LDA run on PtNi2, thin film exposing the (110) face, thickness ≈ 8 Å, indexed as {100} in the underlying cubic cell, Pd substituted for the outermost Pt finished: electronic density of states near the Fermi level (within about 0.2 eV) = 1.783 states/eV per atom, spin polarization P close to the Fermi level = -60.32 %, maximum atom-resolved spin moment = 0.718 μ_B
PBE run on TiW [Cmmm], (100) surface, 7.8 Å film finished: electronic density of states near the Fermi level (within about 0.2 eV) = 1.266 states/eV per atom
PBEsol run on ordered Hf0.4Ti0.6N [No. 71] finished: electronic density of states near the Fermi level (within about 0.2 eV) = 0.360 states/eV per atom
PBE run on La4BiSb [No. 107], (100) face, t_film = 4.7 Å finished: electronic density of states near the Fermi level (within about 0.2 eV) = 2.051 states/eV per atom
LDA run on L12 AlCu3, (111) face, t_film = 8.5 Å (remark: doubtful) finished: electronic density of states near the Fermi level (within about 0.2 eV) = 0.392 states/eV per atom
RPBE run on ordered Ta0.5Nb0.5C [No. 187], (11-20) face, t_film = 4.5 Å finished: electronic density of states near the Fermi level (within about 0.2 eV) = 0.594 states/eV per atom
r²SCAN run on D023 ZrAl3 [No. 139], (100) face, t_film = 6.0 Å finished: electronic density of states near the Fermi level (within about 0.2 eV) = 0.593 states/eV per atom
r²SCAN+D3(BJ) run on 2H-Ag finished: electronic density of states near the Fermi level (within about 0.2 eV) = 0.268 states/eV per atom, average Fermi velocity = 14.23 10⁵ m/s